tetragonal ZrNbGa (I4/mmm, #139) | DFT-PBEsol | volume 18.4 Å³/atom
monoclinic Li₂CoS₂O₈ | PBE+U | magnetization M 0.00 μB/atom
Sc2Ga4AlInO12 (C2), -1% uniaxial strain along [100] | DFT-PBEsol (remark: doubtful) | hole eff. mass (directional harmonic avg.) 2.401 m_0
YSc2AlC (P4/mmm) | DFT-r2SCAN | volume 20.0 Å³/atom
orthorhombic TiNbMoCu (Pmmm, #47), biaxially strained by +1% in the (001) plane | vdW-DF2 | calculated energy gap 0.00 eV
tetragonal Ta₂V₂Cr₇FeMo₄ (I4̄2m, #121) | DFT-r2SCAN (remark: doubtful) | crystallographic density D_x 9.322 g/cm3 | average distance from each atom to its closest neighbor 2.608 Å | a-axis length 6.089 Å | unit cell dimension c 12.18 Å | mean bond length between the Fe site and its 8 nearest neighbours 2.604 Å
orthorhombic Li₅MnPt₆ (Immm, #71) | r2SCAN+rVV10 (remark: not the ground state) | magnetization M 0.38 μB/atom
tetragonal Ru₂VO₆ (P4̄2₁m, #113) | rMS-RPBEl (remark: doubtful: it includes the strain energy of another functional's geometry) | energy relative to the P42/mnm ordering -26.09 meV atom⁻¹
Mn2Rh3Ge (P63/mmc) | DFT-r2SCAN (remark: not the ground state) | volume 15.1 Å³/atom
monoclinic C₄H₄S₂ (P2₁, #4) | HSE06+BSE | binding energy of the lowest Q = 0 exciton 2.291 eV | spectral position of the lowest-energy bright exciton 1.942 eV
hexagonal TiN (P6̄m2, #187) | MS2 | calculated energy gap 0.00 eV; vs expt.: TiN (phase not stated): band gap 0 eV (metallic, no gap)
orthorhombic FeNiB₂ (Amm2, #38) | AM05 | calculated energy gap 0.00 eV
cubic RhNiZnGa (F4̄3m, #216) | DFT-HSE06 | electronic DOS in a window of about ±0.2 eV centered on the Fermi energy 0.349 states/eV per atom | average Fermi velocity 6.036 10⁵ m/s
NiPt (Amm2) | DFT-r2SCAN | a-axis length 4.393 Å | lattice parameter b 7.909 Å | unit cell dimension c 4.581 Å | crystallographic density D_x 15.89 g/cm3 | average distance from each atom to its closest neighbor 2.592 Å
trigonal InAl₅As₃P₃ (P3m1, #156) | SevenNet-l3i5 (machine-learned potential) | volume 22.9 Å³/atom
Cu4In3Bi (C2/m) | DFT-PBEsol | volume 18.8 Å³/atom
orthorhombic Au₂SiSTe₂ (Fmm2, #42), same cell size and shape as In₂SiSTe₂ | DFT-PBEsol | average distance from each atom to its closest neighbor 2.536 Å | average distance from the Au site to the atoms in its nearest-neighbour shell 2.868 Å
chalcostibite CuSbS₂, at a pressure of 4.5 GPa | DFT-PBEsol (remark: doubtful: the result may have an error that comes from the set-up or the analysis) | effective mass of electrons 0.34 m_0
In3Al4P4As3 (R3m), at 3 GPa | DFT-PBEsol | hole eff. mass (directional harmonic avg.) 0.226 m_0
tetragonal Ni₅Mn₃ (I4/mmm, #139) | MEAM (force field) (remark: doubtful: it relaxed to a cell whose proportions differ from the given one's by over 8%; without LO-TO splitting) | highest phonon wavenumber at q = 0 (without LO–TO splitting) 306 cm⁻¹
tetragonal Co₃Ni₅ (P4/mmm, #123) | PBEsol+SOC | magnetization M 1.02 μB/atom
monoclinic Cd₂Pb₈Se₃STe₆ (Pm, #6) | DFT-HSE06 (remark: doubtful: the cells may differ in a second way, such as a distortion that only some of them made, so their differences needn't come from the stated change) | calculated energy gap 1.19 eV
tetragonal Pt₅Ni₄Co (P4/mmm, #123) | optB88-vdW | electronic DOS in a window of about ±0.2 eV centered on the Fermi energy 1.420 states/eV per atom | spin polarization near E_F -44.44 % | maximum site-projected spin moment 1.804 μB
Cd3Al2Se6 (R3) | GW (G0W0@r2SCAN) | calculated E_g (direct) 2.735 eV
tetragonal RbAgC₂ (P4₂/mmc, #131) | SevenNet-0 (machine-learned potential) | formation enthalpy 0.30 eV atom⁻¹
orthorhombic MnNi₅Ga₆ (Immm, #71), biaxially strained by +1% in the (001) plane | DFT-HSE06 (remark: not the ground state; doubtful: it relaxed to a cell whose proportions differ from the given one's by over 8%) | magnetization M 0.37 μB/atom
cubic Re₃Si (Fm3̄m, #225) | DFT-HSE06 | bulk modulus B_0 351 GPa
rhombohedral Sr₂PtNiO₆ (R3̄, #148), biaxially strained by -1.5% in the (112̄0) plane | DFT-r2SCAN | volume 11.6 Å³/atom
tetragonal Pb₄SbAsBr₂ (I4̄m2, #119), (001)-plane biaxial strain: +4.5%, cell clamped out of plane | WC | calculated energy gap 0.00 eV
orthorhombic Li₂HgSnS₂Te₂ (Ama2, #40) | DFT-r2SCAN | crystallographic density D_x 4.824 g/cm3 | average distance from each atom to its closest neighbor 2.549 Å | a-axis length 8.508 Å | lattice parameter b 8.667 Å | unit cell dimension c 12.19 Å
trigonal RbFeGaF₆ (P312, #149), +1.2% [0001]/[11̄00] shear strain | DFT-r2SCAN | maximum site-projected spin moment 3.591 μB | tangential stress 0.141 GPa
YbH4N2 (I41/amd) | MACE-MPA-0 (machine-learned potential) | formation enthalpy -0.75 eV atom⁻¹